DFT results

ditungsten pentoxide (space group C2/c, No. 15) by r2SCAN meta-GGA => density 9.10 g/cm³, energy above competing phases 71 meV/atom, cohesive energy 6.48 eV/atom, states at Fermi level 0.38 per eV per atom
LaNi₂P₂ (space group I4/mmm, No. 139) by r2SCAN meta-GGA => density 6.84 g/cm³, cohesive energy 5.05 eV/atom, states at Fermi level 0.391 per eV per atom
Cu₂NiSn₃S₈ (space group R3̄m, No. 166) by r²SCAN+rVV10 => density 4.89 g/cm³, energy above competing phases -40 meV/atom, cohesive energy 3.97 eV/atom [expt.: Cu2NiSn3S8 (cubic, Fd-3m): density 4.85 g/cm³ (calculated from X-ray cell)]
Sc6CO6 (space group R-3m) by r2SCAN meta-GGA => density 4.22 g/cm³, energy above competing phases 134 meV/atom, cohesive energy 6.78 eV/atom, states at Fermi level 0.31 per eV per atom
cuspidine-type Pr₄Ga₂O₉ by r2SCAN meta-GGA => density 5.86 g/cm³, energy above competing phases 10 meV/atom
In₄Sn₃Ta₃S₂₀ (space group Pm, No. 6) by r2SCAN meta-GGA => density 4.59 g/cm³, energy above competing phases 96 meV/atom, cohesive energy 4.09 eV/atom, states at Fermi level 0.37 per eV per atom
Ba₇I₂F₁₂ (space group I4/mmm, No. 139) by r2SCAN meta-GGA => density 4.98 g/cm³, energy above competing phases 7 meV/atom, cohesive energy 5.20 eV/atom
ScHfAu₄ (space group Cmmm, No. 65) by r2SCAN meta-GGA => density 15.35 g/cm³, energy above competing phases -33 meV/atom, cohesive energy 4.77 eV/atom, states at Fermi level 0.18 per eV per atom
Ca₆BeTh₆F₃₀ (space group R3̄, No. 148) by r²SCAN+rVV10 => density 6.22 g/cm³, energy above competing phases 60 meV/atom, cohesive energy 5.98 eV/atom
TiWO5 (space group C2/m) by r²SCAN+rVV10 => density 6.25 g/cm³, energy above competing phases 67 meV/atom, cohesive energy 6.65 eV/atom
KSrAuTe (space group P4/mmm, No. 123) by r²SCAN+rVV10 => density 5.17 g/cm³, energy above competing phases 193 meV/atom, cohesive energy 3.35 eV/atom
TaNbC₂ (space group P6₃/mmc, No. 194) by DFT (PBEsol) => density 11.29 g/cm³, energy above competing phases -10 meV/atom, states at Fermi level 0.20 per eV per atom
KBe₆IBr₁₂ (space group R3̄, No. 148) by r²SCAN+rVV10 => density 3.49 g/cm³, energy above competing phases 77 meV/atom, cohesive energy 3.29 eV/atom
Bi₂Pd₅Te₆Br₂ (space group P3̄m1, No. 164) by r²SCAN+rVV10 => density 8.20 g/cm³, energy above competing phases 98 meV/atom, cohesive energy 3.37 eV/atom, states at Fermi level 0.39 per eV per atom
Ga₃Sn₄Sb₃O₂₀ (space group Cmm2, No. 35) by DFT-LDA => density 6.85 g/cm³
sodium calcium pyrophosphate (space group P1̄, No. 2) by r2SCAN meta-GGA => density 2.74 g/cm³, energy above competing phases 1 meV/atom, cohesive energy 5.26 eV/atom
Cs₂TlUCl₆ (space group P2₁/c, No. 14) by r²SCAN+rVV10 => density 4.26 g/cm³, energy above competing phases 25 meV/atom, cohesive energy 3.90 eV/atom
TiO2(B) (space group C2/m) by r2SCAN meta-GGA => density 3.72 g/cm³, energy above competing phases -149 meV/atom, cohesive energy 6.78 eV/atom [expt.: density 3.73 g/cm³ (TiO2(B), monoclinic); TiO2 (phase not stated): cohesive energy 6.47 eV per atom]
FeIrP₆ (space group C2/m, No. 12) by r2SCAN meta-GGA => density 5.82 g/cm³, energy above competing phases 55 meV/atom, cohesive energy 4.52 eV/atom, states at Fermi level 0.15 per eV per atom
(SF₆)(F₂) (space group P1̄, No. 2) by r²SCAN+rVV10 => density 2.62 g/cm³, energy above competing phases 9 meV/atom, cohesive energy 2.67 eV/atom
Mn₂TiN₃ (space group I4/mmm, No. 139) by r2SCAN meta-GGA => density 5.89 g/cm³, energy above competing phases 24 meV/atom, cohesive energy 5.27 eV/atom, states at Fermi level 0.41 per eV per atom
hafnium tribromide (space group P6₃/mcm, No. 193) by r²SCAN+rVV10 => density 5.82 g/cm³, energy above competing phases 8 meV/atom, states at Fermi level 0.24 per eV per atom
Sr₂GeAs₄ (space group I4̄2d, No. 122) by r2SCAN meta-GGA => density 4.69 g/cm³, energy above competing phases 74 meV/atom, cohesive energy 3.46 eV/atom
chalcopyrite CuGaSe2 (space group I-42d) by r²SCAN+rVV10 => density 5.61 g/cm³, energy above competing phases -40 meV/atom, cohesive energy 3.69 eV/atom [expt.: density 5.57 g/cm³ (chalcopyrite, 298 K), cohesive energy 3.456 eV per atom (heat of atomization)]